Simulation summary

Compound & Space group & Case & Theory & Remark & Result \\
\hline
near-interfacial V_O defect with one H atom added, a-Al$_{2}$O$_{3}$ on a-SiO$_{2}$ & - & z = 0.5 Å into amorphous SiO$_{2}$, with z = 0 at interface 1 & TASK & one site in one model; a metastable level in HSE06; the defect moves or rebonds away from this site; includes a wider rearrangement of the stack; the same calculation in HSE06 missed its lab check & transition level above valence band of amorphous Al2O3 (0/-1) 3.23 eV \\
amorphous GaZnO_x (Ga/Zn = 5/1) & - & O atom (bonded to 2 Ga and 1 Zn; 3.66 Å from the defect) at an O vacancy holding one H (charge -1; as H on metal; the missing O was bonded to 3 Ga; nearest metals Ga at 1.6 Å, Ga at 2.1 Å, Ga at 2.2 Å, Zn at 3.2 Å and Ga at 3.6 Å) & LAK on r2SCAN geometries & such values missed their lab check; a learned potential made the glass; metals trap two of the electrons & quadrupole coupling C_Q of ¹⁷O 4.00 MHz \\
breaking of the Si–O bond in the SiO$_{2}$ model compound Si(OSiH$_{3}$)$_{2}$F-OSiH$_{3}$ by ethanoic acid under aqueous conditions & - & extra explicit waters: 3, etchant: 1 M, mechanism: associative & PBE0-D3(BJ)/SMD//B3LYP-D4 & this method missed its lab check & Gibbs energy barrier at 25 °C (largest rise from the reactants or any minimum reached first) 85.0 kJ/mol; log10 of the Eyring rate per bond in s⁻¹ (25 °C, 1 mol/L of etchant) -2.1 \\
O interstitial at the a-SiO$_{2}$/a-InGaZnO$_{4}$ interface, structural model 2 & - & depth of 0.4 Å in amorphous SiO$_{2}$ from interface 2, 2 O neighbor(s) in charge state +2, 1 Si and 2 Zn neighbor(s) in charge state -2 & HSE06 & one site in one model; includes a wider rearrangement of the stack; the defect moves or rebonds away from this site; not converged with the cell's size; this method missed its lab check; includes rebonding & vertical level above valence band of amorphous InGaZnO4 (charge -1 to -2) 3.55 eV; relaxation energy after the vertical transition (charge -1 to -2) 1.80 eV; vertical level above valence band of amorphous InGaZnO4 (charge -2 to -1) 0.50 eV; relaxation energy after the vertical transition (charge -2 to -1) 1.24 eV; mass-weighted displacement ΔQ between the charge states (-1/-2) 6.8 amu^½ Å \\
hydroxylated monoclinic HfO2(001), with 7.6 bridging OH per nm² & - & reaction O-H* + AlCl3 → O-AlCl2* + HCl (first ligand exchange), 1.06 nm² cell & r2SCAN+rVV10 & - & length of the new Al-O bond in the product 1.74 Å \\
NaCl (sodium chloride) & No. 225 & mode I cleavage on (100), cleaved between atomic layers 2.80 Å apart, each surface terminated by both Na and Cl & r²SCAN & not checked against measurements & opening at the peak traction 0.39 Å \\
monoclinic ZrO2 & P21/c & Nb on Zr's site, charge 0, spin 1/2, about C1 symmetry, nucleus: O with 2 Zr at 2.07 to 2.08 Å and 1 Nb at 2.08 Å, 2.08 Å from the atom with the most spin & PBEsol on HSE06 geometries & - & isotropic ¹⁷O hyperfine coupling a 2.25 MHz; axial ¹⁷O hyperfine coupling b (A∥ = a + 2b) -1.62 MHz; net spin on the atom (in its Voronoi cell) 0.014 electrons \\
alpha-alumina & - & complex formed by carbon substituting for oxygen and magnesium substituting for aluminum (CO–MgAl), charge 0, spin 1/2, about C1 symmetry, nucleus: Al with 6 O at 1.83 to 1.98 Å, 2.88 Å from the atom with the most spin & HSE06 & the isotropic part lacks core polarization & principal ²⁷Al hyperfine value (smallest in size) 16.9 MHz; principal ²⁷Al hyperfine value (middle in size) 17.7 MHz; principal ²⁷Al hyperfine value (largest in size) 22.3 MHz \\
Si (silicon) & No. 227 & Zn substituting for Si at the Lomer dislocation, Burgers vector 1/2⟨110⟩, line along ⟨110⟩, glide plane (001), core structure: 5/7 ring, one defect per 15.4 Å of line & r²SCAN & this method missed its lab check; may be much too strong, as the cell's other dislocations add to the shear; the crystal between the cell's cores is strongly sheared & binding energy to the dislocation (positive if they attract, Fermi level 0.21 eV above the valence band) 1.07 eV; binding energy to the dislocation (positive if they attract, Fermi level 0.54 eV above the valence band) 1.22 eV \\
BN (boron nitride) & No. 216 & complex formed by oxygen substituting for nitrogen and a boron vacancy (ON–VB), charge +1, spin 3/2, about C3v symmetry, nucleus: B with 4 N at 1.56 Å, 3.82 Å from the atom with the most spin, mean of 6 alike & r2SCAN on HSE06 geometries & a state with opposed spins is lower; not HSE06's ground state & quadrupole coupling eQVzz/h of ¹¹B 0.06 MHz; net spin on the atom (in its Voronoi cell) 0.005 electrons \\
the reaction AlH(CH3)2* → Al(CH3)2* + H* on Al-terminated RuAl(100) precovered with 22.3 Ru per nm² & - & 1.07 nm² cell & RPBE//rev-vdW-DF2 & the layer has a lower arrangement that the search missed; the program warned about an electronic state; the layer is metastable; the top lies below the separated reactants or products & energy of the transition state relative to the gas-phase reactant -2.90 eV; energy of the transition state less that on the clean surface, both relative to the gas -2.62 eV \\
Sb-substituted cubic SrTiO$_{3}$ (Pm-3m) ([Sb] = 2.1×10²¹ cm⁻³, 12.5% of Ti sites) & - & non-SOC calculation, ordered array of neutral impurities, host at its undoped r2SCAN lattice constants & LAK on r2SCAN geometries & the same calculation in HSE06 missed its lab check; forms that distort the whole host were lower & computed change in the band gap on doping (between the host-like band edges) 0.394 eV \\
amorphous InGaZnO4 & - & reaction Ga-O + CH3OH → Ga-OCH3 + H-O of one molecule with one Ga-O bond, at one 1.86 Å bond picked as typical, with the attacked Ga bonded to 5 O, and the leaving O to 2 Ga, 1 In and 1 Zn at angles of 91°, 100° and 158° to the bond & r2SCAN+rVV10 & this method missed its lab check on reaction energies; a learned potential made the glass; other bonds change too; the search is unsure in glasses with a metal; the attacked bond doesn't fully break; includes a lasting rearrangement of the glass & free energy of reaction (each gas at 1 bar, 25 °C) 2.46 eV; free energy of reaction (each gas at 1 bar, 400 °C) 3.18 eV; free energy of reaction (each gas at 1 bar, 900 °C) 4.09 eV \\
TiAlN2 & I41/amd & interstitial Br, another low site, Br takes a site of N and pushes that atom out, Br next to 3 Al and 3 Ti and 11 N, host N displaced off the lattice sites, 0.10 Å from the nearest ideal N site & r²SCAN & not checked against measurements; the small cell strains the interstitial, raising its energy & relative energy (above r2SCAN's most stable site, which has Br next to 3 Al and 3 Ti and 8 N, host N displaced off the lattice sites; without zero-point energy) 0.07 eV \\
one Ca atom on free-standing monolayer 1T-PtSe2 with two Se vacancies, one in each face and as close as they can be & - & - & rev-vdW-DF2 on r2SCAN+rVV10 geometries & the same calculation in r2SCAN+rVV10 missed its lab check & binding energy (at its deepest site, against the free atom, positive if bound) 4.53 eV; energy relative to the free atom (at the transition state for passing through) -3.17 eV; energy relative to an adatom on the pristine sheet (at its deepest site) -2.10 eV; energy relative to an adatom on the pristine sheet (at the transition state for passing through) -0.75 eV \\
amorphous GaZnO_x (Ga/Zn = 2/1) & - & O atom (bonded to 2 Ga and 1 Zn; to 2 Ga and 2 Zn without the defect; 2.56 Å from the defect) at interstitial H (charge -1; as a hydroxyl; nearest metals Ga at 2.5 Å, Zn at 2.5 Å, Zn at 2.5 Å, Zn at 2.6 Å and Ga at 2.7 Å) & HSE06 on r2SCAN geometries & such values missed their lab check; a learned potential made the glass; metals trap two of the electrons; includes a lasting rearrangement of the glass & quadrupole coupling C_Q of ¹⁷O 4.31 MHz \\
first transition state in the aqueous cleavage of the Si-O bond of SiH3-OH by water & - & 3 further explicit waters, in pure water, associative path; at this point: Si-O forms and 2 H transfers & B3LYP-D4/C-PCM & - & Si-O distance (bond to the leaving group) 1.836 Å; magnitude of the imaginary frequency 278 cm-1; Si-O distance (forming bond) 1.862 Å; angle between the forming bond and the bond to the leaving group 170 degrees \\
reaction Sc(cyclo[CCHCHCHCH])Cp2* → ScCp2* + cyclo[CCHCHCHCH]* on Al/Sc-terminated Al3Sc(111) & - & - & harmonic transition-state theory on RPBE//rev-vdW-DF2 & the surface itself rearranges; an adsorbate's ring lies on the surface, and has nearly left its metal & log10 of the forward rate constant in s⁻¹ (200 °C) 5.6; log10 of the forward rate constant in s⁻¹ (300 °C) 6.8; log10 of the forward rate constant in s⁻¹ (400 °C) 7.6 \\
amorphous In-Ga-Zn oxide (In:Ga:Zn = 5:1:6) & - & In atom (bonded to 6 O; 3.82 Å from the defect) at interstitial H (charge -1; as H on metal; nearest metals Zn at 1.6 Å, Zn at 1.9 Å, In at 2.0 Å, Zn at 2.2 Å and In at 3.4 Å) & HSE06 on r2SCAN geometries & such values missed their lab check, which had only other elements; a learned potential made the glass; usually not the lowest form at this charge & quadrupole coupling C_Q of ¹¹⁵In -122 MHz \\
amorphous In2O3 & - & O atom (neighbours In at 2.15 Å (which has 5 O), In at 2.16 Å (6 O), In at 2.16 Å (6 O), In at 2.33 Å (6 O); 2.38 Å from the defect) at interstitial H (charge -1; as H on metal; nearest metals In at 1.7 Å, In at 2.2 Å, In at 2.6 Å, In at 2.8 Å and In at 2.9 Å) & HSE06 ΔSCF on r2SCAN geometries & not checked against measurements; a learned potential made the glass; usually not the lowest form at this charge; without the cell's charged background, about 0.2 eV higher per unit of positive charge & core-level O 1s binding-energy shift (relative to its element's mean in the defect-free film) -0.31 eV \\
bare wurtzite ZnO(10$\bar{1}$0) & - & ordered monolayer of the phosphonic acid C11H23O3P (R-PO(OH)2 → RPO3H* + H*, R = undec-10-enyl, H* on a surface anion), Γ = 3.98 molecules nm⁻², 2/cell & optB88-vdW on rev-vdW-DF2 geometries & this kind of calculation missed its lab check; such changes were mostly too negative; a proton has passed between the heads, so the equation gives their average form & change in work function on coating (the step in the vacuum level, with no band bending) 0.09 eV \\
bond-scission step SiH$_{3}$N(C(CH$_{3}$)(NCH$_{3}$))(CH$_{3}$)* -> SiH$_{2}$N(C(CH$_{3}$)(NCH$_{3}$))(CH$_{3}$)* + H* on Ni/Si-terminated NiSi(010) in the b < a < c axis setting & - & - & rev-vdW-DF2 & it probably has a faster way to split & Si-H distance in the transition state (breaking bond) 2.09 Å; magnitude of the transition state's imaginary frequency (rigid slab) 264 cm-1; net Bader charge on the adsorbate in the transition state -1.23 e; zero-point correction to the forward barrier -0.06 eV \\
2H-MoS2 & P63/mmc & N on S's site next to W on Mo's site, 2H polytype, at the measured lattice, charge -1, Cs symmetry, atom: the defect's N, with 1 W and 2 Mo as neighbours & r²SCAN & - & on-site force constant (stiffest axis, with all other atoms held) 17.4 eV/Å²; on-site force constant (middle axis, with all other atoms held) 15.4 eV/Å²; on-site force constant (softest axis, with all other atoms held) 14.6 eV/Å² \\
ZrAl$_{3}$ (zirconium trialuminide) & No. 139 & D0₂₃, [110] uniaxial tensile stress, other stress components relaxed to zero & RPBE & not checked against measurements & engineering tensile strain at the peak stress 17.5 % \\
wurtzite-phase AlN in which 12.5% of the cations are replaced by magnesium and 12.5% by zirconium, with the substituents filling neighboring basal cation layers one by one & - & zero stress, Al$_{36}$Mg$_{6}$Zr$_{6}$N$_{48}$ supercell, homogeneous polarization switching via the layered hexagonal phase & r2SCAN+rVV10 & this method missed its lab check; real films switch at far lower fields & intrinsic coercive field from the path's steepest slope (forward) 25.9 MV/cm; intrinsic coercive field from the path's steepest slope (backward) 25.9 MV/cm \\
a single Co adatom at an A step (with a square microfacet) of Ru(0001) & - & - & r2SCAN+rVV10 & this method missed its lab check on metal adatoms; the slab's magnetism may be an artefact & adsorption energy at the step's foot, from the free atom (negative if bound) -4.939 eV \\
MoP (molybdenum phosphide) & No. 187 & vacancy-mediated migration of rhodium, occupying the Mo lattice site, associated with a missing Mo atom & PBEsol on r2SCAN geometries & not checked against measurements; activation energies built on it missed their lab check & migration barrier (within the (001) plane) 3.97 eV; upper bound on the migration barrier (in all three dimensions) 5.56 eV; top of the highest hop in which the guest moves (above the lowest guest-vacancy pair) 1.50 eV \\
In-Ga-Zn oxide (amorphous, 3:1:2 metal atomic ratio) & - & O atom (neighbours Zn at 2.03 Å (which has 3 O), In at 2.15 Å (5 O), Zn at 2.16 Å (4 O), In at 2.26 Å (5 O); 2.55 Å from the defect) at an O vacancy holding one H (charge -1; as H on metal; the missing O was bonded to 1 In and 3 Zn; nearest metals Zn at 1.7 Å, Zn at 1.9 Å, In at 2.0 Å, Zn at 2.1 Å and Zn at 3.3 Å) & r2SCAN ΔSCF & not checked against measurements; a learned potential made the glass; it may ionize in a larger cell; metals trap two of the electrons, and in HSE06 such forms are almost never as stable as charge +1; without the cell's charged background, about 0.2 eV higher per unit of positive charge & core-level O 1s binding-energy shift (relative to its element's mean in the defect-free film) -0.31 eV \\
bare rutile GeO2(110) & - & ordered monolayer of the amine C10H6F17N (R-NH2 → RNH2*, R = 1H,1H,2H,2H-perfluorodecyl) & r2SCAN+rVV10 on rev-vdW-DF2 geometries & this kind of calculation missed its lab check; sensitive to the slab's thickness & packing density with the lowest energy per molecule (out of 2.24, 2.8 and 3.74) 2.24 molecules/nm² \\
short-circuited capacitor of tetragonal P4mm PbZr$_{0.5}$Ti$_{0.5}$O$_{3}$(001) with Rh-terminated RhAl(001) electrodes & - & 17 cation planes thick, ending in PbO, ordered alloy, CsCl-type RhAl strained to fit the film, abrupt single-domain model & PBEsol on r2SCAN+rVV10 geometries & the same calculation in r2SCAN+rVV10 missed its lab check; the electrode is strained by up to 5.2%; includes any change in the interface's bonding & change in the electron barrier on polarization switching (pointing away from the electrode minus toward it) 0.46 eV \\
second intermediate of the SiF$_{3}$–N(SiH$_{3}$)$_{2}$ cluster (modelling silicon nitride) during acid hydrolysis of its Si–N bond with H$_{3}$O⁺ in water & - & 1 further explicit water, etchant at 1 mol/L, associative path; at this point: adduct & B3LYP-D4/C-PCM & - & Si-N distance (bond to the leaving group) 1.921 Å; Si-O distance (new bond) 1.788 Å; angle between the new bond and the bond to the leaving group 175 degrees \\
amorphous InGaO_x (In/Ga = 1/5) & - & Ga atom (neighbours O at 1.90, 1.91, 1.97, 2.00 and 2.03 Å; H at 2.02 Å; nearest metal Ga at 2.81 Å; 1.86 Å from the defect) at an O vacancy holding one H (charge 0; as H on metal; the missing O was bonded to 3 Ga; nearest metals Ga at 1.9 Å, Ga at 1.9 Å, Ga at 2.5 Å, Ga at 3.3 Å and Ga at 3.5 Å) & HSE06 on r2SCAN geometries & not checked against measurements; a learned potential made the glass; this method's Ga and In couplings were 30 to 70% too small in two measured radicals; the isotropic part lacks core polarization; this form is never the stable one in HSE06 & isotropic ⁶⁹Ga hyperfine coupling 77.1 MHz; principal ⁶⁹Ga hyperfine value (smallest in size) 73.3 MHz; principal ⁶⁹Ga hyperfine value (middle in size) 73.5 MHz; principal ⁶⁹Ga hyperfine value (largest in size) 84.4 MHz \\